Simulation summary

Formula, Space group, Functional, Remark, Result
Mg₃MnO₄, "C2/m, No. 12", HSE06, -, magnetization M 0.0 μ_B/atom
CSiO4, F-43m, PBE, -, me* 0.62 m₀
Cd₅Se₂Te₃, "R3m, No. 160", PBEsol, doubtful: it includes the strain energy of another functional's geometry, formation energy from the elements -0.4 eV atom⁻¹
Ti₂Pt₂GeSi, "P4̄m2, No. 115", LDA, doubtful, me* 0.52 m₀